Simulation summary

| formula | system | functional | remark | NQCC C_Q for ¹⁷O [MHz] |
|---|---|---|---|---|
| InGaZnO4 in a low-density amorphous state at 5.53 g/cm³ | O atom (bonded to 1 In, 1 Ga and 1 Zn; 2.55 Å from the defect) at an O vacancy holding two H (charge 0; as two H on metals; the missing O was bonded to 2 In and 2 Zn; nearest metals In at 2.0 Å, Zn at 2.2 Å, In at 2.3 Å, Zn at 2.5 Å and Zn at 3.5 Å) | LAK on r2SCAN geometries | such values missed their lab check; a learned potential made the glass | 4.80 |